Simulation summary

- polar o-phase (Pca21) ZrO<sub>2</sub> (001) film with 6 layers of metal ions and vacuum on both sides, polar axis c, 1×2 cell, with 2 × (OH⁻ added on the positive face and H⁺ added on the negative face), doped with 1 Sn for Zr per 53 Å² cell, dopants in the outermost cation layer at the polarization's negative face: one-shot HSE06 on r2SCAN+rVV10 orbitals and geometries (remark: the same calculation in r2SCAN+rVV10 missed its lab check) segregation energy from the film's middle (negative if favorable) -0.226 eV per Sn